Calculated properties

(1 0 0)-oriented FeMnTi2 surface (No. 225), terminated by 2 Ti, with MnFe beneath; r2SCAN; workfunction: 3.57 eV